- fluorinated (-111) facet of m-HfO2 carrying 18.3 F per square nanometre, ligand transfer F* + AlCl(CH3)2 → Cl* + AlF(CH3)2, which hands Cl to a top Hf atom (originally bonded to 5 F and 3 O), 1.31 nm² cell: rev-vdW-DF2//r²SCAN+rVV10 (remark: not checked against measurements; the starting site has a lower form; the surface is metastable, as it has a lower form) E(most strongly bound state found) − E(separated reactants) -1.37 eV
- 1L-MoS2, etch step O3(g) → O (on 1 S) + O2 (near the surface, with no covalent bond to it) (O3 breaking its O-O bond), 1.40 nm² cell: transition-state theory on rev-vdW-DF2//r²SCAN+rVV10 (remark: not checked against measurements; a spin crossing wasn't calculated) log10 of the rate of passing over the activation barrier in s⁻¹ per available site, gas reactant at 1 Torr, 25 °C -3.1, log10 of the rate of passing over the activation barrier in s⁻¹ per available site, gas reactant at 1 Torr, 250 °C -0.5, log10 of the rate of passing over the activation barrier in s⁻¹ per available site, gas reactant at 1 Torr, 600 °C 1.1, log10(k/s⁻¹) from the adsorbed state at 25 °C 3.7, log10(k/s⁻¹) from the adsorbed state at 250 °C 7.6
- 2H-WSe2 (P63/mmc) with 12.5% of the W atoms replaced by V (2.0×10²¹ cm⁻³), bulk layered crystal, periodic array of neutral dopants, at the undoped r2SCAN+rVV10 lattice, no spin-orbit coupling: r²SCAN on r²SCAN+rVV10 geometries (remark: the same calculation in HSE06 missed its lab check) calculated change in Eg with doping (host-like valence edge to host-like conduction edge) -0.127 eV
- anatase TiO2(101) fluorinated to 5.2 terminal and 5.2 bridging F per nm², C atom (bonded to H and 2 C) of intact adsorbed acetylacetone (enol), coverage 0.86 per nm²: r²SCAN on r²SCAN+rVV10 geometries (remark: a bond of the surface opens) Bader charge on C in the ground state 0.14 e, QTAIM charge of C in the presence of the core hole, including the hole's charge -1.24 e, extra electrons in the adsorbate's Bader volumes with the core hole relative to the ground state (overestimate of charge transfer) 0.15
- single Sn interstitial in H-free a-SiOC containing 9% C, charge 0, mean over cells' lowest sites: DD-PBE0 on r²SCAN geometries (remark: not checked against measurements; the glass is a bond-switching model) solution energy with a gas-phase Sn atom as reference -1.83 eV
- interstitial oxygen in amorphous indium gallium zinc oxide (In:Ga:Zn = 4:1:1), at a site where it rests at charge 0 as a peroxide ion, with O bonded to In at 2.15 Å, In at 2.37 Å, and O bonded to In at 2.15 Å, In at 2.28 Å, In at 2.38 Å, Fermi level at the conduction band minimum, against ½O2: HSE06 (remark: a learned potential made the glass; not checked against measurements, and a related check on crystals missed; a single hole may be bound too weakly; one site in one model; includes a lasting rearrangement of the glass) charged-state formation energy (q = -1) 0.31 eV
- a single Na adatom on Ag(111): r²SCAN+rVV10 adatom–Ag bond length (shortest) at the lowest-barrier diffusion transition state 2.90 Å, hTS of the easiest hop (zero at the clean surface's outermost atom) 2.45 Å, net Bader charge at the saddle point of the lowest-energy hopping path 0.82 e, abs(μ_spin) on the adatom (Hirshfeld, easiest-hop saddle) 0.00 μ_B
- alpha-aluminium oxide [No. 167], Pt_i, net spin 1 μB at charge +1 and 0 μB at charge 0: r2SCAN (remark: such values missed their lab check) E_rel (q = +1, from the q = 0 geometry) 1.81 eV, E_rel (q = 0, from the q = +1 geometry) 1.98 eV
- HfZrO4 [Pc], Ti on Hf's site next to interstitial H, polar orthorhombic phase, Hf and Zr in alternate (001) planes, charge 0, C1 symmetry, local vibrational mode: the 2nd highest of 3, a bend or wag of H across its bond to O: RPBE at r²SCAN's lattice ν_harm 860 cm-1
- the aqueous conversion of [Mn(C3H3O4)(H2O)4]⁺ (octahedral, sextet, ligand bound by 2 carboxyl O, protonated at carboxyl O) to [Mn(C3H3O4)(H2O)5]⁺ (octahedral, sextet, ligand bound by 1 carboxyl O, protonated at carboxyl O), balanced by liquid water; ligand, in any protonation state: malonate: ωB97M-V/SMD//B3LYP-D4 with no outer waters (remark: not checked against measurements) ΔG° at 25 °C 2.5 kJ mol⁻¹
- non-crystalline Ga2O3, O atom (bonded to 3 Ga; 2.74 Å from the defect) at an O vacancy with one H 2.4 Å away (charge -1; as H on metal; the missing O was bonded to 4 Ga; the metals nearest to the vacant site are Ga at 1.2 Å, Ga at 1.5 Å, Ga at 3.2 Å, Ga at 3.4 Å and Ga at 3.4 Å): LAK on r²SCAN geometries (remark: such values missed their lab check; a learned potential made the glass; metals trap two of the electrons) ¹⁷O quadrupole coupling constant (C_Q) 5.16 MHz
- gaseous NbF5(NH3), name: amminepentafluoroniobium: binary-encounter-Bethe (BEB) theory on G0W0 levels//ωB97X-D3(BJ) (remark: not checked against measurements) rate coefficient for ionization by electron impact (Maxwell–Boltzmann distribution, k_BT_e = 2 eV) 4.2e-17 m³/s, rate coefficient for ionization by electron impact (Maxwell–Boltzmann distribution, k_BT_e = 3 eV) 6.8e-16 m³/s, rate coefficient for ionization by electron impact (Maxwell–Boltzmann distribution, k_BT_e = 5 eV) 7.4e-15 m³/s, rate coefficient for ionization by electron impact (Maxwell–Boltzmann distribution, k_BT_e = 10 eV) 5.7e-14 m³/s
- the reaction SiH(CH3)3* → SiH(CH3)2* + CH3* on Mo(110) precovered with 2.9 (CH3)3CN per nm², 1.75 nm² cell: harmonic transition-state theory on RPBE//rev-vdW-DF2 (remark: only an estimate, as no saddle converged; may be too fast, as any rise to the separated fragments isn't counted) log₁₀ of the reaction probability per gas-surface collision at 300 °C, without blocking by the layer -29.7
- wolfram [No. 229], ordered alloy with Al substituting for 1 of 16 W atoms, neutral W15Al cell of symmetry Pm-3m, in tension along [100], other stresses relaxed: PBEsol (remark: not checked against measurements; earlier instabilities weren't tested) ideal tensile strength (first maximum of the true stress) 25.7 GPa, critical engineering strain εc at peak tensile stress 13.7 %, change in ideal tensile strength relative to the pure host -13.8 %
- SiO2(101) (α-cristobalite, 4.9 single silanols/nm²), band of the umbrella of CH3 bonded to O (3 modes per cell) at the reacting site before the step O-Hf(OMe)3* + H2O → O-Hf(OH)(OMe)2* + MeOH (earlier: Hf(OMe)4 monomer binds at O-H and loses OMe as MeOH), 1.6 nm² cell: r²SCAN+rVV10 (remark: not checked against measurements) infrared intensity per cell for polarization perpendicular to the surface 0.5 km/mol
- α-antimony tritelluride, Bi_Sb, with the pure elements as reservoirs: HSE06 (remark: an unsure finite-size correction; not checked against measurements) formation energy (EF = Eg/2) -0.31 eV, ground-state defect charge for EF − EV = Eg/2 0.00 e, E_f(q = 0, EF = E_VBM) -0.31 eV